bare AlN (10-10) substrate, surface N atom (bonded to 3 Al, and to Ta of the adsorbate; 0.2 Å above the adsorbate-free surface's top heavy atom) beside reacted Ta(NMe2)5 (split into C8H24N4Ta (on Al and N) and C2H6N (on Al)), coverage 0.59 per nm² by r²SCAN+rVV10 (remark: other products may be lower) => shortest N–Al bond 1.96 Å, distance from N to its farthest bonded Al neighbor 1.98 Å, substrate–adsorbate bond distance d(N–Ta) 1.97 Å